First-principles data

When B on Ga's site next to S on N's site in wurtzite GaN in P63mc (charge +1, Cs symmetry, local vibrational mode: the 5th highest of 8, in a phonon gap) is calculated with DFT-r2SCAN, the fraction of the mode's kinetic energy on an N atom 1.59 Å from the defect's B (larger fraction of 2 such atoms) is 0.28, the fractional contribution to the mode's kinetic energy from the smaller contributor of 2 nitrogen atoms 1.59 Å from the defect's boron is 0.26, the kinetic energy distribution (KED) fraction for the B atom in the defect is 0.20, the mode kinetic energy fraction on N at 1.60 Å from the defect's B is 0.07, the mode kinetic energy fraction on S at 2.09 Å from the defect's B is 0.04 and the angle between the c axis and the displacement of the defect B atom is 86 deg.